uncovered (111) face of copper, C atom (bonded to O and Co) of intact adsorbed Co(CO)3(NO), coverage 1.14 per nm² by PBEsol ΔSCF on r2SCAN+rVV10 geometries (remark: its lab check passed, but had no case like this) => BE(C 1s) relative to the Fermi edge with single-line experimental calibration 286.31 eV
m-HfO<sub>2</sub>, S-on-O substitution paired with a S-on-O substitution, charge +1, spin 1/2, on the O site with 3 Hf at a mean 2.08 Å and the O site with 3 Hf at a mean 2.08 Å, about C1 symmetry, nucleus: S with 3 Hf at 2.42 to 2.60 Å, 1 S at 2.54 Å and 4 O at 2.60 to 2.78 Å, part of the defect and with the most spin by r2SCAN on HSE06 geometries (remark: this charge is never the stable one; the isotropic part lacks core polarization) => isotropic ³³S hyperfine constant 45.2 MHz, anisotropic ³³S hyperfine parameter b (A∥ = a + 2b) 51.9 MHz
Si(110) slab with H atoms on the remaining surface sites, band of the Si-H stretch of SiH bonded to Ge and two Si (one mode per cell) at the reacting site after the step AsH3(g) → AsH2* + H* (at two bonded surface atoms (bare Ge and bare Ge)), 1.3 nm² cell by r2SCAN+rVV10 (remark: not checked against measurements; the product may have lower forms) => infrared band strength per cell for out-of-plane polarisation 6.0 km/mol
pristine InAs (110) facet, Ti atom (in Cl3Ti; bonded to 3 Cl, and to As of the surface) of the adsorbed product of the step TiCl4 → TiCl3* + Cl*, coverage 0.64 per nm² by PBEsol ΔSCF on r2SCAN+rVV10 geometries (remark: not checked against measurements; the product may have lower forms; less sure, as electrons probably drifted into a level that the hole pulls down; less sure for a transition metal in a compound) => Ti 2p3/2 BE shift from Ti with 4 bonded Cl neighbors in TiCl<sub>4</sub> vapor -3.81 eV
BCl<sub>3</sub> adsorption complex on hydroxylated α-Al<sub>2</sub>O<sub>3</sub>(1-102) (4.1 terminal OH/nm², 4.1 bridging OH/nm²), coverage 0.82 per nm², intact by HSE06-D3//r2SCAN+rVV10 (remark: not checked against measurements) => electronic adsorption energy ΔE<sub>ads</sub>, exothermic negative -2.02 eV
uncovered (111) face of iridium, band of the in-plane vibration of H bonded to three Ir (the higher in wavenumber of 2 such; one mode per cell) at the reacting site after the step SiHMe3 → SiMe3* + H*, 1.0 nm² cell by rev-vdW-DF2 (remark: such values missed their lab check in r2SCAN+rVV10; the product may have lower forms) => harmonic frequency 668 1/cm
V_O in a-In-Nb-O (In:Nb = 5:1), mean over sites, Fermi level at the conduction band minimum, against ½O2 by DD-PBE0 (remark: a learned potential made the glass; not checked against measurements; single trapped electrons weren't searched, and may be lower in hybrids) => E^f (q = +2) 3.60 eV
elementary step Mo(CH<sub>2</sub>CHCHCH<sub>2</sub>)<sub>3</sub>* → Mo(CH<sub>2</sub>CHCHCH<sub>2</sub>)<sub>2</sub>(CH<sub>2</sub>CHCCH<sub>2</sub>)* + H* on CH<sub>2</sub>CHCHCH<sub>2</sub>-covered Mo(110) with 1.7 preadsorbed CH<sub>2</sub>CHCHCH<sub>2</sub> per nm², 1.75 nm² cell by harmonic transition-state theory on r2SCAN+rVV10//rev-vdW-DF2 (remark: the same calculation in rev-vdW-DF2 missed its lab check on clean surfaces' barriers; any barrier to entering the layer is left out; may be too fast, as any rise to the separated fragments isn't counted) => common logarithm of the reaction probability per surface collision from the gas phase at 300 °C, layer blocking not included 0.0
CaTiO<sub>3</sub> (perovskite, 8 f.u.) with 1 Bi-for-Ca and 1 Li-for-Ca substitutions, lowest arrangement found, stress-free, space group Pm by DFT (LDA) (remark: not checked against measurements) => computed band gap 2.07 eV
amorphous In-Ga-Zn oxide (In:Ga:Zn = 3:1:1), In atom (bonded to 5 O; 3.06 Å from the defect) at interstitial H (charge -1; as H on metal; nearest metals Zn at 1.6 Å, Ga at 1.8 Å, In at 3.1 Å, In at 3.3 Å and In at 3.3 Å) by LAK on r2SCAN geometries (remark: such values missed their lab check, which had only other elements; a learned potential made the glass; usually not the lowest form at this charge) => C_Q(¹¹⁵In) 229 MHz
the gas-phase dissociative ionization e⁻ + Nb(NMe2)2 → Nb(NMe2)⁺ + NMe2 + 2 e⁻ by CCSD(T)//ωB97X-D3(BJ) (remark: not checked against measurements) => thermodynamic threshold energy at 0 K 9.77 eV
pristine TiN (100) facet, O atom (bonded to S, and to Ti of the surface; one of 2 alike) of intact adsorbed SO2, coverage 0.86 per nm² by PBEsol ΔSCF on r2SCAN+rVV10 geometries (remark: its lab check passed, but had no case like this) => BE(O 1s) relative to the Fermi edge with single-line experimental calibration 530.95 eV
oxygen vacancy (V_O) close to the interface between amorphous La<sub>2</sub>O<sub>3</sub> and amorphous SiO<sub>2</sub>, 0.3 Å into the amorphous SiO2 from interface 1 by TASK (remark: one site in one model; a metastable level in HSE06; the same calculation in HSE06 missed its lab check) => (+2/+1) charge transition level above the VBM of amorphous La<sub>2</sub>O<sub>3</sub> 2.41 eV, (+1/0) charge transition level above the VBM of amorphous La<sub>2</sub>O<sub>3</sub> 1.84 eV
β-phase Si<sub>3</sub>N<sub>4</sub> (0001) surface with areal densities of 6.0 NH<sub>2</sub>/nm² and 6.0 NH/nm², band of the C-H stretch of CH bonded to two C (5 modes per cell) at the reacting site after the step N-H* + SiPh(OMe)3 → N-SiPh(OMe)2* + MeOH, 1.5 nm² cell by DFT-PBEsol (remark: such values missed their lab check in r2SCAN+rVV10; the product may have lower forms) => harmonic freq. (intensity-weighted avg.) 3090 1/cm
amorphous SiO2 of ordinary density, built by bond switching, one Cl2 molecule, at one cell's bottleneck, in a ring of 7 Si and 7 O atoms, centred 1.94 Å from the nearest atom of the undisturbed glass, closest contact Cl to O 2.66 Å by PBE0-D3(BJ) on r2SCAN+rVV10 geometries (remark: not checked against measurements; the glass is a bond-switching model) => overall permeation barrier along the optimal minimum-energy path (MEP) through the glass, referenced to the isolated gas species 1.84 eV, migration energy E<sub>m</sub> (deepest site to the peak of the lowest-barrier path across the glass) 2.39 eV
surface reaction CH<sub>3</sub>C(O)CHC(CH<sub>2</sub>)O_ads → CH<sub>2</sub>C(O)CHC(CH<sub>2</sub>)O_ads + H_ads on single-crystal Rh(100) by rev-vdW-DF2 (remark: this method missed its lab check) => forward activation barrier from the adsorbed reactant 0.26 eV
single Ti adatom on monolayer h-BN under 1.5% of biaxial tension by HSE06//r2SCAN+rVV10 (remark: the same calculation in r2SCAN+rVV10 missed its lab check on barriers) => adatom migration barrier for hopping in the most favourable direction 0.186 eV
the aqueous cleavage of the Ge-Ge bond of GeH-Ge at a corner of a ten-atom cage cut from germanium and capped with H, as on a (111) face (a cluster model of germanium) by F⁻, 3 further explicit waters, etchant at 1 mol/L, direct path with no adduct by ωB97M-V/C-PCM//B3LYP-D4 (remark: this method missed its lab check; the change with temperature is unreliable; ωB97M-V's barriers for Ge and SiGe are far above those from measured etch rates) => log10 of the per-bond transition state theory rate in s⁻¹ at 80 °C in 1 M etchant -10.8
cubic CTa (Fm-3m, no. 225), free-standing (100) slab, 0.22 nm thick,, 1 atomic layer by PBEsol on rescaled r2SCAN geometries (remark: this method missed its lab check on elements' work functions) => WF 4.56 eV
unbroken Si-O bond near the Si<sub>4</sub>O<sub>5</sub>N<sub>2</sub>-on-Si(001) interface, 1.4 Å into the amorphous Si4O5N2 from interface 1, total charge 0, reaction: among the atoms of Si-O + H2, a step that breaks H-H and forms Si-H and O-H by HISS (remark: one path at one site in one model; a more direct path may be much lower; not checked against measurements) => ΔE‡ (forward) 2.88 eV
bixbyite In2O3 (Ia-3), Y on In's site, C2-symmetric In site, charge +2, no free-carrier scattering, 1e20 defects/cm³ by PBEsol (partly with r2SCAN force constants) + T-matrix and Boltzmann transport (remark: the same calculation in r2SCAN missed its lab check on dopants that give free carriers; the defect's scattering is probably a little low) => lattice contribution to the thermal conductivity at 200 K 16.6 W/(m·K), lattice contribution to the thermal conductivity at 400 K 8.12 W/(m·K), lattice contribution to the thermal conductivity at 600 K 5.61 W/(m·K)
Si atom adsorbed on the surface of a freestanding 1T-PtSe<sub>2</sub> monolayer by dielectric-dependent range-separated hybrid r2SCAN (remark: the same atoms are lower as another defect; such values missed their lab check) => ε(0/−) − E<sub>v</sub> 1.67 eV, E<sub>c</sub> − ε(0/−) 0.80 eV, Fermi-level position of the 0/-1 charge-state transition, with the vacuum level as zero -4.77 eV
Ga segregant at the coincidence interface between Cu(111) and β-Si<sub>3</sub>N<sub>4</sub>(0001), one solute atom per 0.50 nm², matched at 9:1 surface cells, rotated by 0°, Si3N4 strained by -0.3% and -0.3% by DFT-PBEsol (remark: the same calculation in r2SCAN missed its lab check; an idealized interface, with no sites tried inside the Si3N4; the fracture surfaces are metastable; the conductor would break within itself first; holds only for this coverage, as the guest rebuilds the face; includes a transfer of charge that parted faces wouldn't have) => Rice-Wang ΔW<sub>sep</sub> per solute, solute retained on the cleaved Si<sub>3</sub>N<sub>4</sub> surface (< 0 embrittling) -0.86 eV
AlH2(iPr-amd) adsorbed on Al-terminated NiAl(100), iPr-amd: N,N'-diisopropylacetamidinate by optB88-vdW//rev-vdW-DF2 (remark: the same calculation in rev-vdW-DF2 missed its lab check; some starts fell apart, so it may be short-lived) => adsorbate binding energy (negative = attractive) -3.15 eV, formation energy (reference phases: Al(s), CH<sub>4</sub>(g), NH<sub>3</sub>(g), H<sub>2</sub>(g)) 2.78 eV